We ran rev-vdW-DF2 on CO$_{2}$* → CO* + O* on η2-CuAl(001) (Al/Cu-terminated, axis convention b < c < a) and found that its O-C distance in the transition state (breaking bond) is 1.45 Å, its magnitude of the transition state's imaginary frequency (rigid slab) is 82 cm-1, its net Bader charge on the adsorbate in the transition state is -1.62 e and its zero-point correction to the forward barrier is -0.04 eV.